DFT results

1. MgZnO2 in I-42d: Boltzmann equation in r²SCAN relative coherence contribution to the lattice thermal conductivity at 300 K (BTE, r2SCAN) 1.00 %, κph anisotropy ratio (max/min, 300 K, r2SCAN-BTE) 1.06, lattice contribution to the thermal conductivity along the least conducting axis at 300 K, calculated by solving the BTE with the r²SCAN functional 28.84 W/m·K, r2SCAN Boltzmann-equation mean phonon linewidth relative to frequency at 300 K 0.80 %, κl,avg at T = 300 K (r²SCAN) 29.4 W/m·K
2. half-Heusler SnRhTa: Boltzmann equation in r²SCAN relative coherence contribution to the lattice thermal conductivity at 300 K (BTE, r2SCAN) 0.41 %, κph anisotropy ratio (max/min, 300 K, r2SCAN-BTE) 1.00, lattice contribution to the thermal conductivity along the least conducting axis at 300 K, calculated by solving the BTE with the r²SCAN functional 19.12 W/m·K, r2SCAN Boltzmann-equation mean phonon linewidth relative to frequency at 300 K 0.56 %, direction-averaged lattice contribution to the thermal conductivity at 300 K from Boltzmann transport theory at the r2SCAN level 19.12 W/m·K